{"compound": "rhombohedral Bi3 In1 S6", "space_group": "R3m", "system": "(11-20) surface plane", "method": "r²SCAN", "surface energy [J/m2]": 0.44}
{"compound": "orthorhombic O8 P1 W2", "space_group": "P2_12_12_1", "method": "HSE", "calculated band gap [eV]": 0.00}
{"compound": "cubic double perovskite Ba2ZnWO6", "system": "(1 1 0) surface plane", "method": "r2SCAN+rVV10", "ionization energy [eV]": 5.83}
{"compound": "Y5Si3", "space_group": "P63/mcm", "system": "(10-10) surface", "method": "r2SCAN+rVV10", "surface energy [J/m2]": 1.54}
{"compound": "spinel LiCrGeO4", "space_group": "Imma", "method": "r2SCAN+U+rVV10", "density [g/cm³]": 4.72, "energy above competing phases [meV/atom]": -24, "observed": "LiCrGeO4 (spinel, Fd-3m): density 4.72 g/cm³ (X-ray density)"}
{"compound": "tetragonal Cd1 Y2", "space_group": "I4/mmm", "method": "r²SCAN", "bulk modulus [GPa]": 52}
{"compound": "monoclinic Ga1 O4 Sc1 Zn1", "space_group": "P2_1/m", "method": "r²SCAN", "net moment [μB/atom]": 0.00}
{"compound": "monoclinic La6 O12 Zn2", "space_group": "Cm", "system": "(2 2 -1) surface plane", "method": "r²SCAN", "surface energy [J/m2]": 0.86}
{"compound": "WHg7As8P8", "space_group": "P1", "method": "r2SCAN+rVV10", "volume [Å³/atom]": 23.5}
{"compound": "Mo3Si4", "space_group": "I4/mmm", "method": "r²SCAN", "remark": "−1.49 eV on another face", "adsorption energy of S by r2SCAN [eV]": -2.22}
{"compound": "hexagonal Sc3In", "space_group": "P63/mmc", "system": "(20-21) surface", "method": "r²SCAN", "surface energy [J/m2]": 1.24}
{"compound": "orthorhombic Sb3 Se1 Y4", "space_group": "Cmmm", "system": "(0 1 0) surface plane", "method": "r²SCAN", "surface energy [J/m2]": 0.59}
{"compound": "eta-carbide Mo3Ni3C", "method": "r²SCAN", "calculated band gap [eV]": 0.00}
{"compound": "monoclinic Al5 Cu4 Ni1", "space_group": "C2/m", "method": "r²SCAN", "shear modulus [GPa]": 78, "Young's modulus [GPa]": 196}
{"compound": "tetragonal Hf4 N5 Sr1", "space_group": "I4/m", "method": "r²SCAN", "volume [Å³/atom]": 12.5}
{"compound": "monoclinic In1 Sb1 Se1", "space_group": "C2/m", "method": "HSE", "calculated least direct gap [eV]": 1.62, "calculated band gap with spin-orbit coupling [eV]": 1.37}
{"compound": "monoclinic Ag1 Cu1 Se2", "space_group": "P2_1/c", "system": "(1 0 2) surface plane", "method": "r²SCAN", "surface energy [J/m2]": 0.23}
{"compound": "hexagonal Ge3 Hf5", "space_group": "P6_3/mcm", "system": "(0001) surface plane", "method": "GGA-PBEsol", "surface energy [J/m2]": 2.00}
{"compound": "orthorhombic Mg2 O4 Zr1", "space_group": "Pbam", "method": "r²SCAN", "volume [Å³/atom]": 11.4}
{"compound": "MgSn2O3", "space_group": "R-3", "method": "DD-RSH-CAM with spin-orbit coupling", "calculated excess of the least direct gap over the band gap by DD-RSH-CAM [eV]": 1.28}
{"compound": "rhombohedral Al4 Cd1 Sb4 Te1", "space_group": "R3m", "method": "r²SCAN", "density [g/cm³]": 4.55, "energy above competing phases [meV/atom]": 11, "cohesive energy [eV/atom]": 3.11}
{"compound": "MAX-phase Cr2GaN", "system": "(10-11) surface plane", "method": "r²SCAN", "surface energy [J/m2]": 1.55}
{"compound": "ordered inverse spinel Mg2TiO4", "system": "(0 0 1) surface plane", "method": "r²SCAN", "remark": "may be polar", "surface energy [J/m2]": 1.98}
{"compound": "monoclinic Ge1 Pb1 S2", "space_group": "P2_1/c", "system": "(0 1 0) surface plane", "method": "r²SCAN", "surface energy [J/m2]": 0.13}